## bare Cu₂O(111) surface, F atom (bonded to Cu of the surface; one of 2 alike) of reacted NF3 (split into NO (with O from the slab, with no bond to the surface) and 3 × F (on Cu)), coverage 0.81 per nm²
r²SCAN on r²SCAN+rVV10 geometries results
remark: another termination may be more stable; the surface is metastable, as it has a lower form; includes a rearrangement of the slab; other products may be lower
ground-state QTAIM charge of F: -0.66 e
peak-to-peak variation of the initial-state fluorine 1s shift among like atoms: 0.10 eV

## clean (111) surface of palladium, F atom (bonded to 3 Pd of the surface) of reacted NF3 (split into F2N (on Pd) and F (on Pd)), coverage 0.95 per nm²
r²SCAN on r²SCAN+rVV10 geometries results
remark: other products may be lower
ground-state QTAIM charge of F: -0.63 e
q_Bader(F) with the core hole (hole charge included): -0.05 e
Bader electrons gained by the adsorbate upon core-hole creation (overestimates the charge transfer): 0.44